Simulation summary

1. Sc3GaO6 (R-3): HSE03 (remark: doubtful: it includes the strain energy of another functional's geometry) mixing enthalpy with respect to R-3 Sc2O3 and R-3 Ga2O3 21.57 meV atom⁻¹
2. ScGaO3 (R-3): HSE03 (remark: doubtful: it includes the strain energy of another functional's geometry) mixing enthalpy with respect to R-3 Sc2O3 and R-3 Ga2O3 36.58 meV atom⁻¹